Calculated properties

1. PtRu3 (Imm2, No. 44), (100) surface plane, 6.8 Å thick film: GGA-PBE (remark: doubtful: it includes the strain energy of another functional's geometry) surface energy 2.90 J m-2
2. galena (PbS) (Fm-3m, No. 225), (001) surface plane, 17.7 Å thick film: LDA (remark: doubtful: it includes the strain energy of another functional's geometry) surface energy 0.32 J m-2
3. C2GeSi3 (C2221, No. 20), (110) surface plane, 13.7 Å thick film: PET-OMAD-S (machine-learned potential) surface energy 1.46 J m-2
4. Al2GaP3 (P3m1, No. 156), (11-20) surface plane, 7.7 Å thick film: r²SCAN (remark: doubtful: it includes the strain energy of another functional's geometry) surface energy 0.98 J m-2
5. alpha-Bi, (10-11) surface plane, 11.3 Å thick film: PET-OMat-S (machine-learned potential) surface energy 0.28 J m-2; vs observed: Bi (phase not stated): mean surface energy 0.5 J/m² (513 K)
6. beta-TaNO (P21/c), (010) surface, 10.1 Å film: AM05 (remark: doubtful: it includes the strain energy of another functional's geometry) surface energy 3.16 J m-2
7. As2Ga3Sb (P3m1, No. 156), (11-20) surface plane, 8.4 Å thick film: PBE+D3(BJ) (remark: doubtful: it includes the strain energy of another functional's geometry) surface energy 0.68 J m-2
8. B2NP (R3m, No. 160), (11-20) surface plane, 8.7 Å thick film: GGA-PBE surface energy 0.38 J m-2